monoclinic La₃InTe₆ (P2₁/m, #11) was studied in DD-RSH-CAM with spin-orbit coupling, where its calculated lowest direct band-to-band transition energy minus band gap in DD-RSH-CAM equals 0.00 eV.
tetragonal Hg₂SiTe₄ (I4̄, #82) was studied in DD-RSH-CAM with spin-orbit coupling, where its calculated lowest direct band-to-band transition energy minus band gap in DD-RSH-CAM equals 0.00 eV.
monoclinic BaTe₃O₇ (P2₁/c, #14) was studied in DD-RSH-CAM with spin-orbit coupling, where its calculated lowest direct band-to-band transition energy minus band gap in DD-RSH-CAM equals 0.04 eV.
FeSi-type OsSi (P213) was studied in DD-RSH-CAM with spin-orbit coupling, where its calculated lowest direct band-to-band transition energy minus band gap in DD-RSH-CAM equals 0.07 eV.
Within DD-RSH-CAM with spin-orbit coupling, tetragonal ordered Ge₀.₅Si₀.₅O₂ (I4̄, #82) is found to have a calculated lowest direct band-to-band transition energy minus band gap in DD-RSH-CAM of 0.09 eV.
MgCd2Te3 (Cc) was studied in DD-RSH-CAM with spin-orbit coupling, where its calculated lowest direct band-to-band transition energy minus band gap in DD-RSH-CAM equals 0.00 eV.
Within DD-RSH-CAM with spin-orbit coupling, orthorhombic Cu₃AsS₄ (Pmn2₁, #31) is found to have a calculated lowest direct band-to-band transition energy minus band gap in DD-RSH-CAM of 0.00 eV.
rhombohedral YAlSe₃ (R3m, #160) was studied in DD-RSH-CAM with spin-orbit coupling, where its calculated lowest direct band-to-band transition energy minus band gap in DD-RSH-CAM equals 0.00 eV.
Within DD-RSH-CAM with spin-orbit coupling, Mg2GaSbO6 (R3) is found to have a calculated lowest direct band-to-band transition energy minus band gap in DD-RSH-CAM of 0.18 eV.
scheelite CaWO₄ was studied in DD-RSH-CAM with spin-orbit coupling, where its calculated lowest direct band-to-band transition energy minus band gap in DD-RSH-CAM equals 0.00 eV.
Within DD-RSH-CAM with spin-orbit coupling, tetragonal BeGeP₂ (I4̄2d, #122) is found to have a calculated lowest direct band-to-band transition energy minus band gap in DD-RSH-CAM of 0.24 eV.
triclinic SrCaYBiO₆ (P1̄, #2) was studied in DD-RSH-CAM with spin-orbit coupling, where its calculated lowest direct band-to-band transition energy minus band gap in DD-RSH-CAM equals 0.23 eV.